First-principles data

## LiCu5Mg3Zn4Al4Se16 [P1, #1]
DD-r2SCANH with spin-orbit coupling results
theoretical energy band gap: 1.94 eV

## LuB3C3 [P-62m, #189]
r²SCAN results
electronic contribution to the dielectric constant from r2SCAN: 10.02

## BaSr2V2O8 [R-3m, #166]
r²SCAN results
theoretical lowest direct bandgap: 4.27 eV

## Zr9C2N4 [P-3c1, #165]
r²SCAN results
volume per atom: 14.8 Å3/atom

## Hf5C4Bi3 [C2/m, #12]
r²SCAN results
volume per atom: 18.8 Å3/atom

## WIr6 [P63/m], (21-30) surface
r²SCAN results
specific surface energy: 2.82 J m⁻²

## Pb(SO4)F2 [P21/c, #14]
r2SCAN+rVV10 results
volume per atom: 13.1 Å3/atom

## La2PtO4 [I4/mmm, #139]
r²SCAN results
ΔEf: -2.78 eV atom⁻¹